one H2O molecule on free-standing monolayer h-BN with a triangular 16-atom hole (ten B and six N) whose 12 rim atoms are replaced by O, at the top of the barrier to passing through, sides of the relaxed defect inequivalent, one called upper
functional: r2SCAN+rVV10
7th highest harmonic vibrational frequency of the guest with the sheet fixed: 122 1/cm

one Br atom on free-standing pristine monolayer 1H-WSe2, at the transition state for passing through
functional: r2SCAN+rVV10
remark: bonds of the sheet break open; new bonds form within the sheet; within the noise
3rd highest harmonic vibrational frequency of the guest (sheet fixed): 77 1/cm

one HF molecule on free-standing graphene with a four-atom hole (one C and its three neighbours), at the maximum of the minimum-energy path through the sheet
functional: r2SCAN+rVV10
ω_max of the guest (harmonic, fixed sheet): 3114 1/cm
2nd highest harmonic normal-mode frequency of the guest with all host atoms fixed: 931 1/cm
3rd highest harmonic vibrational frequency of the guest (sheet fixed): 442 1/cm
4th highest harmonic vibrational frequency of the guest with the sheet fixed: 368 1/cm
5th highest harmonic vibrational frequency of the guest with the sheet fixed: 333 1/cm
imaginary frequency along the path in the rigid-sheet approximation: 232 1/cm

one S atom on free-standing graphene with a 21.8° tilt boundary of pentagons and heptagons, at the transition state for passing through
functional: r2SCAN+rVV10
remark: bonds of the sheet break open
ω_max of the guest (harmonic, fixed sheet): 627 1/cm
2nd highest harmonic normal-mode frequency of the guest with all host atoms fixed: 510 1/cm
3rd highest harmonic vibrational frequency of the guest (sheet fixed): 224 1/cm

lone H atom on free-standing monolayer h-BN with one B vacancy whose 3 bordering atoms are exchanged for O, at the maximum of the minimum-energy path through the sheet
functional: r2SCAN+rVV10
ω_max of the guest (harmonic, fixed sheet): 1675 1/cm
2nd highest harmonic normal-mode frequency of the guest with all host atoms fixed: 1012 1/cm

one B atom on free-standing monolayer 1H-WS2 with two S vacancies, one in each face and as close as they can be, where it lands
functional: r2SCAN+rVV10
ω_max of the guest (harmonic, fixed sheet): 723 1/cm
2nd highest harmonic normal-mode frequency of the guest with all host atoms fixed: 540 1/cm
3rd highest harmonic vibrational frequency of the guest (sheet fixed): 497 1/cm

single Br atom interacting with a perfect free-standing monolayer of 1H-WS2, at its landing site
functional: r2SCAN+rVV10
remark: within the noise
ω_max of the guest (harmonic, fixed sheet): 94 1/cm
2nd highest harmonic normal-mode frequency of the guest with all host atoms fixed: 24 1/cm
harmonic vibrational frequency of the guest, 3rd highest, sheet atoms fixed, negative = imaginary: -18 1/cm

one O atom on free-standing graphene with a six-atom hole (one ring) whose 6 rim atoms are replaced by O, at the maximum of the minimum-energy path through the sheet
functional: r2SCAN+rVV10
remark: the top is that of leaving the landing site, not of the opening itself; changing places with one of the sheet's atoms may be far easier; within the noise
ω_max of the guest (harmonic, fixed sheet): 37 1/cm
harmonic wavenumber of the guest with the sheet held still (2nd highest mode, negative if imaginary): -45 cm-1
harmonic vibrational frequency of the guest, 3rd highest, sheet atoms fixed, negative = imaginary: -75 1/cm